## manganese zinc fluoride Mn₃ZnF₈ (C222, orthorhombic), neutral V_F (site 2 of 3), 36-atom cell, from the pure elements
r2SCAN+rVV10 results
remark: not the ground state
defect formation energy: 5.8 eV

## ordered GaSe₀.₇₅S₀.₂₅ (P6̄m2, hexagonal), Cd_Ga (site 2 of 4), 12.5% Cd
r²SCAN results
remark: doubtful
net spin magnetisation per cell: 0.219 μ_B
largest local spin magnetic moment μ_spin: 0.058 μ_B